First-principles data

We ran r2SCAN+rVV10 on the reaction Zn-O + H2 → Zn-H + H-O of one molecule with one Zn-O bond in non-crystalline Zn$_2$SiO$_4$ (at one 3.4 Å bond picked for a low transition state, with the attacked Zn bonded to 3 O, and the leaving O to 1 Si and 1 Zn at angles of 107° and 120° to the bond, with the molecule beside it, before it reacts) (remark: a learned potential made the glass; other bonds change too) and found that its r(Zn_attacked–O_leaving) is 3.65 angstrom, its Zn···H separation of the attacked centre and the guest molecule's attacking atom is 2.14 angstrom, its distance between the molecule's attacking and transferred hydrogen atoms is 0.76 angstrom and its distance between the leaving O and the transferred H is 2.06 angstrom. When a Si dangling bond (backed by three O) near the interface of SiO2 on Si(110) (4.3 Å into the amorphous SiO2 from interface 2, total charge 0, reaction: Si-H + H′2 → Si-H′ + HH′) is calculated with HISS (remark: one path at one site in one model; a doubtful saddle; an unconfirmed saddle; the same calculation in HSE06 missed its lab check), the forward reaction barrier is 2.63 eV and the E$_a$,rev is 2.73 eV. When an O atom (bonded to 1 Ga and 2 Zn; 2.80 Å from the defect) at interstitial H (charge -1; as H on metal; nearest metals Zn at 1.6 Å, Zn at 2.0 Å, Zn at 2.7 Å, Zn at 2.9 Å and Zn at 3.0 Å) in amorphous Ga-Zn-O with Ga:Zn = 1:2 is calculated with r2SCAN (remark: such values missed their lab check; a learned potential made the glass; usually not the lowest form at this charge; includes a lasting rearrangement of the glass), the ¹⁷O quadrupolar coupling constant C_Q is 5.49 MHz and the electric field gradient asymmetry parameter is 0.16. We ran r2SCAN molecular dynamics on one impact of a neutral 25 eV Ne atom on pristine monoclinic HfO$_2$(-111) (at normal incidence, lateral offsets 0.80 Å from O (1.2 Å down from the top) and 1.59 Å from Hf (1.2 Å down from the top), surface at 0 K, at F$_{max}$ on the projectile) (remark: one trajectory, not a mean) and found that its total force on the impinging particle is 31.7 eV/Å, its nearest-neighbour projectile–O separation d$_{NN}$ is 1.43 angstrom, its signed depth of the projectile from the uppermost host atom (positive downward) is 0.28 angstrom and its projectile kinetic energy E$_k$ is 10.04 eV. We ran r2SCAN on an additional B atom in a-Ti$_{60}$Ni$_{40}$ (in one cell, at the highest saddle of the easiest endless path, with nearby atoms Ni 1.88, Ni 1.93, Ti 2.17, Ti 2.23, Ti 2.25, Ti 2.41 Å away, without zero-point energy) (remark: not checked against measurements; the chain of hops may not join up in DFT; a learned potential made the glass) and found that its permeation activation energy per atom, referred to the α-rhombohedral B reference state is 0.35 eV. When the carbon-hydrogen pair (C$_\text{O}$–H$_\text{i}$) in baddeleyite (ZrO$_2$) (charge +3, on the O site with 3 Zr at 2.05 to 2.16 Å, atom: C with 1 H at 1.09 Å, 2 O at 1.44 to 1.46 Å and 3 Zr at 2.24 to 2.77 Å, part of the defect) is calculated with r2SCAN ΔSCF (remark: such values missed their lab check), the initial-state C 1s binding-energy shift with respect to the C interstitial with charge +4 is -4.60 eV. We ran optB86b-vdW on r2SCAN geometries on W dissolved in ZrSi$_2$ (Cmcm) (rich limits from the elemental reference phases or the onset of spontaneous vacancy formation, neglecting secondary compound phases) (remark: not checked against measurements) and found that its equilibrium activation energy for diffusion by the interstitial mechanism, relative to its most stable site (Zr-rich limit) is 3.86 eV and its equilibrium activation energy for diffusion by the interstitial mechanism, relative to its most stable site (Si-rich limit) is 4.47 eV. We ran RPBE//rev-vdW-DF2 on CH$_3$CH$_2$OH* → CH$_3$CHOH* + H* on Mo(110) already carrying 8.9 × 10¹⁴ Cl adatoms/cm² (in-plane cell area 1.12 nm²) (remark: the layer rearranges into a higher form than its reference, and a lower one may exist; an adsorbed state may be short-lived; only an estimate, as no saddle converged; the top lies below the separated reactants or products) and found that its reverse activation barrier from the separately adsorbed products is -0.46 eV.